Calculations on a Zr atom (in a molecule with no bond to the surface; bonded to 4 N) of intact adsorbed Zr(NEtMe)4 on α-cristobalite SiO2(101) with OSiMe3 and OH coverages of 2.4 and 2.4 nm⁻² (adsorbed at an areal density of 0.61/nm²) with PBEsol ΔSCF on r²SCAN+rVV10 geometries (remark: not checked against measurements; one of several forms of this termination; less sure for a transition metal in a compound) yield a core-level Zr 3d5/2 binding-energy shift (relative to Zr bonded to 4 N in gaseous Zr(NEtMe)4) of -0.63 eV.

With r²SCAN ΔSCF on r²SCAN+rVV10 geometries, we obtain for a surface Zr atom (bonded to 6 O, and to O of the adsorbate; 1.1 Å below the adsorbate-free surface's top heavy atom) beside reacted MeOH (split into CH3O (on Zr) and H (on O)) on clean m-ZrO2(001) (adsorbed at an areal density of 0.93/nm²) (remark: its lab check passed, but had no case like this; the surface is metastable, as it has a lower form; other products may be lower; less sure for a transition metal in a compound) a zirconium 3d5/2 core-electron binding energy shift (ΔCEBE) from the same level in the substrate of 0.34 eV, an initial-state part of BE(Zr 3d5/2) − BE(substrate Zr 3d5/2) of 0.24 eV and a core-hole screening contribution to the Zr 3d5/2 BE shift relative to the substrate signal of 0.10 eV.

Calculations on a Zr atom (in Cl3Zr; bonded to 3 Cl, and to 3 O of the surface) of the adsorbed product of the step O-H* + ZrCl4 → O-ZrCl3* + HCl on La2O3(0001) (hexagonal, hydroxylated, 10.0 OH/nm²) (adsorbed at an areal density of 0.83/nm²) with HSE06 ΔSCF on r²SCAN+rVV10 geometries (remark: not checked against measurements; one of several forms of this termination; the surface is metastable, as it has a lower form; the product may have lower forms; a little less sure, as it converged slowly; less sure for a transition metal in a compound) yield a Zr 3d5/2 core-level shift with respect to Zr bound to 4 Cl atoms in gaseous ZrCl4 of -3.82 eV.

Calculations on a Zr atom (in C8H25N4Zr; bonded to 4 N, and to O of the surface) of reacted Zr(NMe2)4 (turned into C8H25N4Zr (with H from the slab, on O)) on β-Si3N4(0001) surface with 6.0 OH and 6.0 NH groups per nm² (adsorbed at an areal density of 0.67/nm²) with HSE06 ΔSCF on r²SCAN+rVV10 geometries (remark: not checked against measurements; the surface is metastable, as it has a lower form; other products may be lower; less sure for a transition metal in a compound) yield a Zr 3d5/2 XPS binding-energy shift relative to Zr bonded to 4 N in gas-phase tetrakis(dimethylamino)zirconium of 1.13 eV.

Calculations on a Zr atom (in Cl3Zr; bonded to 3 Cl, and to 2 O of the surface) of the adsorbed product of the step O-H* + ZrCl4 → O-ZrCl3* + HCl on hydroxylated (001) face of anatase-phase TiO2 bearing 4.7 terminal OH groups per square nanometer (adsorbed at an areal density of 0.78/nm²) with HSE06 ΔSCF on r²SCAN+rVV10 geometries (remark: not checked against measurements; the real surface's full reconstruction is left out; the product may have lower forms; less sure for a transition metal in a compound) yield a Zr 3d5/2 core-level shift with respect to Zr bound to 4 Cl atoms in gaseous ZrCl4 of -1.64 eV.